Computed values

HSE06 run on anatase TiO₂ (I4₁/amd), K-for-Ti substitution, 1 in 10 (remark: doubtful) finished: calculated width of the largest electronic gap close to E_F = 1.634 eV [experimental value: undoped TiO2 (anatase, I41/amd): band gap 3.2 eV]